Simulation summary

crystal  space group  system  method  remark  result  experimental value
C18H16N2O4  P-1  at 1.5 gigapascals  r²SCAN+D3(BJ)  without LO-TO splitting  highest optical phonon frequency at Γ 3224 cm-1  -
C6H12N2PdS4  P-1  biaxial ε∥ = -2%, (100) plane  r²SCAN+rVV10  doubtful  CBM effective mass 6.00 m_e  -
Sr2Cu2O5  Pbam  -3% [001] uniaxial strain  HSE06  -  V/N 12.2 Å3/atom  -
SrRuO3  I4/mcm  +2.4% biaxial strain in the (100) plane  r2SCAN  -  lattice constant c 8.184 Å; theoretical density 6.279 g cm⁻³; mean nearest-neighbour distance 2.120 Å; shortest Sr–X distance (X in the first shell) 2.594 Å; longest Sr bond length in the first coordination shell 3.092 Å; relative change in the (100) interplanar spacing -2.058 %  unstrained SrRuO3 (orthorhombic, Pnma): density = 6.484 g/cm³